CsMnCl3 (Pm-3m), -3% biaxial strain in the (001) plane; DFT (LDA); net spin moment 0.0 μB per atom